Calculated properties

We ran GGA-PBE on monoclinic Pb4SOSeTe in P2/m, No. 10 (remark: doubtful: the cell and its end members may not have kept one structure) and found that its energy of mixing from Pb4S2SeTe and Pb4O2SeTe in the P2/m structure is 42.71 meV/atom.